DFT results

bare monoclinic HfO2(-111), surface Hf atom (bonded to 6 O, and to Cl of the adsorbate; 0.9 Å below the adsorbate-free surface's top heavy atom) beside the adsorbed product of the step MoO2Cl2 → MoO2Cl* + Cl*, coverage 0.76 per nm² by PBEsol ΔSCF on r2SCAN+rVV10 geometries (remark: its lab check passed, but had no case like this; the product may have lower forms; less sure for a transition metal in a compound) → core-level Hf 4f7/2 binding-energy shift (relative to the substrate's own line) 0.44 eV